{"formula": "AlN in the zinc blende structure with calcium occupying 18.8% of the cation sites and compensating vacancies at 6.25% of the nitrogen sites", "case": "stress-free, Al39Ca9N45 SQS supercell, one configuration", "xc": "DFT-PBEsol", "remark": "the same calculation in HSE06 missed its lab check", "computed band-gap energy (counting any defect levels) [eV]": 1.20}
{"formula": "a-SiO2 surface, OH coverage 4.1 nm⁻²", "case": "reaction O-H* + O-Zr(NEtMe)3* → (O)2Zr(NEtMe)2* + HNEtMe (later ligand exchange; following O-H* + Zr(NEtMe)4 → O-Zr(NEtMe)3* + HNEtMe; the grafted Zr is bonded to one O of the surface), cell cross-section 1.45 nm² parallel to the surface", "xc": "HSE06-D3(BJ)//r²SCAN+rVV10", "remark": "r2SCAN+rVV10 missed its lab check on barriers; may be largely strain; one patch of a glass that a learned potential made", "activation energy [eV]": 0.21, "reverse barrier from the adsorbed products [eV]": 0.88, "overall reaction barrier, maximum energy rise from any state to a subsequent state, including product desorption [eV]": 0.61}
{"formula": "β-Si3N4 (0001) surface without adsorbates", "case": "Hf atom (bonded to 4 N, and to 3 N of the surface) of intact adsorbed Hf(NMe2)4, at a coverage of 0.67/nm²", "xc": "HSE06 ΔSCF on r²SCAN+rVV10 geometries", "remark": "its lab check passed, but had no case like this; the surface is metastable, as it has a lower form; partly dissociated, with a bond stretched by over 18%; its calibration, in a metal, may not carry over; less sure, as electrons probably drifted into a level that the hole pulls down; less sure for a transition metal in a compound", "Hf 4f7/2 binding energy (referenced to the vacuum level of the adsorbate-free surface, calibrated to one measured line) [eV]": 22.12}
{"formula": "Kr–Re pair (neutral atoms, isolated)", "case": "state: lowest found, energy reference: free atoms", "xc": "scalar-relativistic r²SCAN", "remark": "not checked against measurements", "E_int at R = 0.8 Å [eV]": 567.1, "E_int at R = 0.9 Å [eV]": 353.3, "E_int at R = 1 Å [eV]": 224.1}
{"formula": "the gas-phase dissociation SiMe3I → SiMe3 + I", "xc": "PBE0-D3(BJ)//ωB97X-D3(BJ)", "remark": "not checked against measurements", "D_0 [eV]": 3.49}
{"formula": "reaction Ir(MeCp)* + H* → Ir* + MeCpH* on Ir(211)", "case": "MeCpH: 1-methylcyclopentadiene", "xc": "optB88-vdW//rev-vdW-DF2", "remark": "the same calculation in rev-vdW-DF2 missed its lab check; the saddle is only one stage's, and another may be higher; the barrier may be too low, as DFT didn't follow the whole path; DFT didn't follow the whole path", "barrier height from the separately adsorbed reactants [eV]": 1.47}
{"formula": "P21/c ZrO2 with 6.25% of the cations replaced by Y, charge-balanced by O vacancies at 1.56% site concentration", "case": "in-plane lattice fixed to the polar phase's (001) plane at 0% biaxial strain, most stable orientation of this phase, one Zr30Y2O63 special quasirandom structure", "xc": "r²SCAN+rVV10", "remark": "not checked against measurements", "smallest of the three pseudocubic lattice parameters [Å]": 5.076, "middle pseudocubic lattice parameter [Å]": 5.281, "max(apc, bpc, cpc) [Å]": 5.310}
{"formula": "reaction Cu(P(CH3)3)(acac)* + H* → Cu(P(CH3)3)* + Hacac* on Cu(111)", "case": "Hacac: acetylacetone (enol), acac: acetylacetonate", "xc": "optB88-vdW//rev-vdW-DF2", "remark": "this method puts whole depositions too far uphill", "reaction energy E_rxn, non-interacting separate adsorbates [eV]": 0.27}
{"formula": "pristine p(2×2)-reconstructed Si(100) with buckled dimers", "case": "Ga atom (bonded to 3 C, and to Si of the surface) of intact adsorbed GaMe3, at a coverage of 0.85/nm²", "xc": "HSE06 ΔSCF on r²SCAN+rVV10 geometries", "remark": "not checked against measurements; at best metastable, as a reacted form is lower", "ΔEB(Ga 2p3/2) with Ga bonded to 3 C in gas-phase GaMe3 as zero [eV]": -3.07}
{"formula": "the aqueous conversion of [Co(C2H7NO)(OH)(H2O)3]⁺ (octahedral, quartet, ligand bound by 1 alcohol OH and 1 amine N, protonated at coordinated alcohol O) to [Co(C2H7NO)(OH)(H2O)2]⁺ (trigonal bipyramidal, quartet, ligand bound by 1 alcohol OH and 1 amine N, protonated at coordinated alcohol O)", "case": "balanced by liquid water; ligand, in any protonation state: ethanolamine", "xc": "r²SCAN-D4/SMD//B3LYP-D4 with no outer waters", "remark": "not checked against measurements", "ΔG° at 25 °C [kJ/mol]": 0.4}
{"formula": "vacuum-separated HfO2 (-111) slab containing 4 cation layers and constructed from the monoclinic structure (space group P21/c)", "case": "adsorbate-free", "xc": "PBEsol on r²SCAN+rVV10 geometries", "remark": "not checked against measurements", "surface energy (mean of both faces) [J/m2]": 1.18, "E − E(bulk monoclinic P21/c) [meV per cation]": 400.1, "absolute electrostatic potential energy difference between the vacuum regions on either side of the slab [eV]": 0.00}
{"formula": "gas-phase dissociative ionization e⁻ + AlMe2(NMe3) → AlMe2 + NMe3⁺ + 2 e⁻", "xc": "ωB97M-V//ωB97X-D3(BJ)", "remark": "not checked against measurements", "0 K thermochemical limit for the reaction [eV]": 8.68}